Computed values

Within r2SCAN+rVV10, Li2Tl2PuSe4 (C2/m, no. 12) is found to have a CBM effective mass of 6.20 m_0.
Within r²SCAN, ScMn2B4 (Immm, no. 71) is found to have a formation energy of -0.59 eV per atom.